First-principles data

| crystal | symmetry | case | theory | remark | result |
|---|---|---|---|---|---|
| gas-phase ion-pair formation e⁻ + Mo(CO)5(SMe2) → Mo(CO)4(SMe2)⁻ + CO⁺ + e⁻ | - | - | PBE0-D3(BJ)//ωB97X-D3(BJ) | not checked against measurements | thermochemical threshold energy at 0 K 14.32 eV |
| free-standing ZrO$_{2}$ slab (parent phase: tetragonal P42/nmc, orientation: (101), cation layers: 6) | - | indexed on a 3.6 × 3.6 × 5.2 Å cell, bare, doped with 1 N for O and 1 F for O per 45 Å² cell, dopants in the second cation layer | LDA on r²SCAN+rVV10 geometries | the same calculation in r2SCAN+rVV10 missed its lab check | segregation energy from the film's middle (negative if favorable) 0.002 eV per N |
| RuO(OH)* + H* -> RuO* + H$_{2}$O* on Al/Ru-terminated RuAl (110) | - | - | optB88-vdW//rev-vdW-DF2 | this method puts whole depositions too far uphill | reaction energy (each species adsorbed separately) 1.27 eV |
| dissociation of adsorbed (CH₃)₂NNH₂ into adsorbed CH₃N(CH₂)NH₂ and H on Ru(0001) with 1.3 preadsorbed ethylbenzene molecules per nm² | - | 1.59 nm² cell, PhEt: ethylbenzene | optB88-vdW//rev-vdW-DF2 | the same calculation in rev-vdW-DF2 missed its lab check on clean surfaces' barriers; the clean surface's cell may differ in width | energy of the transition state less that on the clean surface, both relative to the gas 0.51 eV |
| alpha-alumina | - | $\mathrm{Zn_{Al}}$-$\mathrm{Si_{Al}}$ pair, charge -1, spin 1/2, about C1 symmetry, nucleus: O with 3 Al at 1.79 to 1.91 Å, 2.36 Å from the atom with the most spin | HSE06 hybrid DFT | this charge is never the stable one | principal ¹⁷O hyperfine value (smallest in size) -97.5 MHz; principal ¹⁷O hyperfine value (middle in size) -97.6 MHz; principal ¹⁷O hyperfine value (largest in size) -138 MHz; core-polarization part of the isotropic ¹⁷O hyperfine coupling 9.36 MHz |
| rutile germanium dioxide | P4$_{2}$/mnm | $\mathrm{Ir_{Ge}}$ center, charge +1, S = 1, approximately D2h symmetry | PBEsol on HSE06 geometries | - | net spin on all the Ge atoms 0.01 electrons; net spin on all the Ir atoms 0.99 electrons; net spin on all the O atoms 1.00 electrons |
| hydroxylated (0001) face of La$_{2}$O$_{3}$ in the hexagonal phase with an areal density of 10.0 OH per nm² | - | band of the antisymmetric La-O stretch of O bonded to Hf and three La (one mode per cell) at the reacting site after the step O-HfCl3* + H2O → O-HfCl2(OH)* + HCl (earlier: HfCl4 binds at O-H and loses Cl as HCl), 1.2 nm² per periodic cell | rev-vdW-DF2 | not checked against measurements; one of several forms of this termination; the product may have lower forms; less sure, as it couples to atoms that were held | infrared intensity (per cell, field normal to the surface) 0.0 km/mol |
| a single Bi adatom at a B step (with a triangular microfacet) of Au(111) | - | - | transition-state theory on RPBE with r²SCAN+rVV10's prefactor | the same calculation in r2SCAN+rVV10 missed its lab check on barriers; the prefactor is assumed, and may be tenfold off | rate per path of descending the step by exchange (25 °C) 1.2e+09 s⁻¹; rate per path of descending the step by exchange (100 °C) 5.3e+09 s⁻¹; rate per path of descending the step by exchange (250 °C) 2.8e+10 s⁻¹; rate per path of descending the step by exchange (400 °C) 7e+10 s⁻¹ |
| gas-phase reaction BCl$_{2}$(NiPr$_{2}$)⁻ → BCl$_{2}$ + NiPr$_{2}$⁻ | - | - | ωB97M-V//ωB97X-D3(BJ) | not checked against measurements; the ion is at best metastable; a dipole-bound anion wouldn't show in this basis | dissociation energy at 0 K 3.92 eV |
| CuAl$_{2}$ (copper dialuminide) | I4/mcm | C16 phase, pure shear stress on the (110) plane in the [1-11] direction | DFT (PBEsol) | not checked against measurements | engineering shear strain at the peak stress 18.8 % |
| Mg_5 on clean InP(110) | - | lowest total energy among the structures sampled, no cluster-surface reaction | DFT (PBEsol) | the same calculation in r2SCAN+rVV10 missed its lab check; the intact adatom is only metastable; a larger cell may hold a lower, longer shape; the flat form isn't level | binding energy per atom against isolated adatoms (positive if bound) -0.04 eV |
| the aqueous conversion of [Co(C2H3N3)2(H2O)4]³⁺ (octahedral, singlet, ligand bound by 2 ring N, protonated at ring N ×2) to [Co(C2H3N3)(C2H4N3)(OH)(H2O)3]³⁺ (octahedral, quintet, ligand bound by 2 ring N, protonated at ring N ×3) | - | balanced by liquid water; ligand, in any protonation state: 1,2,4-triazole | LC-ωPBE-D3(BJ)/SMD//B3LYP-D4 with no outer waters | not checked against measurements | standard Gibbs energy change at 25 °C 67.5 kJ/mol |
| orthorhombic Hf0.5Zr0.5O2(100) on amorphous SiO2 | - | Zr atom (bonded to 6 O at 2.04 to 2.43 Å and 1 Zr at 3.28 Å; 2.0 Å from the defect's centre; 4.2 Å into the orthorhombic Hf0.5Zr0.5O2 from the interface) at an O vacancy (charge -2; 5.9 Å into the orthorhombic Hf0.5Zr0.5O2 from the interface) in a stack | HSE06 ΔSCF | atoms' shifts narrowly missed their lab check; one small model of the interface; the alloy is an ordered stand-in | core-level Zr 3d binding-energy shift (relative to the same atom without the defect) -2.61 eV |
| isolated slab with 6 metal-atom layers built from bulk P21/c HfO$_{2}$ in the (001) orientation | - | unpassivated slab, 2×1 in-plane supercell, 1 Ba in place of Hf and 1 missing O per 53 Å², dopants in the second cation plane | one-shot HSE06 on r²SCAN+rVV10 orbitals and geometries | not checked against measurements | solution energy (taking up rock-salt BaO and giving off monoclinic HfO2) 0.815 eV per Ba |
| amorphous In-Zn oxide (In:Zn = 1:1) | - | In atom (bonded to 5 O; 3.93 Å from the defect) at interstitial H (charge -1; as H on metal; nearest metals In at 1.8 Å, Zn at 2.6 Å, In at 3.1 Å, Zn at 3.1 Å and Zn at 3.1 Å) | r2SCAN meta-GGA | such values missed their lab check, which had only other elements; a learned potential made the glass; usually not the lowest form at this charge | quadrupole coupling C_Q of ¹¹⁵In -161 MHz; field-gradient asymmetry η 0.85 |
| Si3H8 adsorbed on Si-terminated MnP-type RhSi(011) (axes b < a < c) precovered with 4.4 PF3 per nm² | - | slab cell with a surface area of 1.58 nm² | optB88-vdW//rev-vdW-DF2 | the same calculation in rev-vdW-DF2 missed its lab check on clean surfaces; it may split as it lands | adsorption energy (negative if bound) -0.57 eV |
| Mo | Im-3m | Cu-B pair (Cu on Mo's site and interstitial B), 108-site supercell, 2.05 Å apart, sharing 2 host neighbours, B beside 4 Mo | RPBE on rescaled r²SCAN geometries | not checked against measurements; the interaction reaches far, so further shells and periodic images may matter | binding energy (positive if they attract) -0.051 eV |
| surface-fluorinated monoclinic HfO$_{2}$(001) bearing 7.6 bridging fluorine atoms per square nanometer | - | surface Hf atom (bonded to 5 O and 2 F, and to F of the adsorbate; 1.5 Å below the adsorbate-free surface's top heavy atom) beside intact adsorbed MoF6, 0.95 nm⁻² coverage | r²SCAN on r²SCAN+rVV10 geometries | one of several forms of this termination; the surface is metastable, as it has a lower form; partly dissociated, with a bond stretched by over 18%; at best metastable, as a reacted form is lower | Bader charge of Hf (ground state) 2.71 e; Bader charge of Hf (with the core hole, counting its charge) 2.89 e |
| TiN (titanium nitride) | Fm-3m | open step along [11-2] on the N-ended (111) surface, unreconstructed single-layer step, from vicinal (7 11 9) with terrace width 13.4 Å, most stable edge termination in PBEsol at midpoint chemical potentials, its lowest-coordinated atom being 3-fold coordinated N, deficient by 1 N per period relative to the bulk and terraces | LDA on rescaled PBEsol geometries | the same calculation in r2SCAN+rVV10 missed its lab check; the unreconstructed terrace may be unstable against steps | step formation energy per period (chemical potentials midway between the pure elements' limits) -2001 meV; step formation energy per length (chemical potentials midway between the pure elements' limits) -390.7 meV/Å; step formation energy per period (Ti-rich, at pure Ti's chemical potential) -4179 meV; step formation energy per period (N-rich, at pure N's chemical potential) 177 meV |
| tetragonal strontium titanate | - | $\mathrm{Ag_{Ti}}$ center, charge -2, spin 1/2, about Ci symmetry, nucleus: Sr with 12 O at 2.54 to 3.13 Å, 3.41 Å from the atom with the most spin, mean of 4 alike | HSE06 hybrid DFT | some of the distortion may be the host's own; the isotropic part lacks core polarization | isotropic ⁸⁷Sr hyperfine coupling a 0.52 MHz; axial ⁸⁷Sr hyperfine coupling b (A∥ = a + 2b) -0.03 MHz |
| amorphous GaZnO_x (Ga/Zn = 5/1) | - | O atom (neighbours Ga at 1.87 Å (which has 4 O), Ga at 1.95 Å (5 O), Ga at 2.02 Å (5 O)), quenched sample no. 8, free of defects, convolved with a 1 eV broadening function, energies calibrated on the observed peak of ZnO | r²SCAN with a full core hole | such values missed their lab check; a learned potential made the glass | onset of the O K-edge absorption (where the cross-section reaches 0.25 Mb) 532.64 eV; centroid of the O K-edge absorption (over 528 to 548 eV) 538.83 eV; peak energy of the O K-edge absorption (1st of 4 peaks) 534.1 eV; peak energy of the O K-edge absorption (2nd of 4 peaks) 537.9 eV; peak energy of the O K-edge absorption (3rd of 4 peaks) 541.7 eV; peak energy of the O K-edge absorption (4th of 4 peaks) 546.5 eV |
| amorphous GaZnO_x (Ga/Zn = 2/1) | - | O atom (bonded to 2 Ga and 1 Zn; 3.23 Å from the defect) at an O vacancy with one H 2.2 Å away (charge -1; as H on metal; the missing O was bonded to 2 Ga and 1 Zn; the metals nearest to the vacant site are Ga at 1.2 Å, Zn at 1.9 Å, Ga at 2.4 Å, Ga at 2.7 Å and Zn at 3.1 Å) | r2SCAN meta-GGA | not checked against measurements; a learned potential made the glass; metals trap two of the electrons; without the cell's charged background, about 0.2 eV higher per unit of positive charge; with the core hole its sign may differ | initial-state O 1s binding-energy shift (relative to its element's mean in the defect-free film) 0.01 eV; initial-state O 1s binding-energy shift (relative to the same atom without the defect) -0.07 eV |
| interstitial O in non-crystalline In-Ga oxide of metal ratio In:Ga = 1:2 | - | where the defect of charge 0 is a peroxide species, first O coordinated to Ga at 1.95 Å and In at 2.18 Å, second to In at 2.14 and 2.15 Å | r2SCAN meta-GGA | a learned potential made the glass; not checked against measurements, and a related check on crystals missed; a single hole may be bound too weakly; one site in one model; includes a lasting rearrangement of the glass | transition level below conduction band (-1/-2) 1.46 eV; transition level above valence band (-1/-2) 0.53 eV |
| underdense amorphous InGaZnO$_{4}$ of density 5.24 g/cm³ | - | In atom (with a share of the trapped electrons; neighbours O at 2.10, 2.25, 2.26 and 2.30 Å; nearest metal In at 2.74 Å; 1.98 Å from the defect) at an O vacancy with one H 3.9 Å away (charge -1; as H on metal; the missing O was bonded to 2 In and 1 Ga; the metals nearest to the vacant site are In at 1.6 Å, In at 2.0 Å, In at 2.9 Å, In at 3.5 Å and Ga at 3.5 Å) | HSE06 ΔSCF on r²SCAN geometries | not checked against measurements; a learned potential made the glass; metals trap two of the electrons, and in HSE06 such forms are almost never as stable as charge +1; without the cell's charged background, about 0.2 eV higher per unit of positive charge | core-level In 3d binding-energy shift (relative to its element's mean in the defect-free film) -0.15 eV |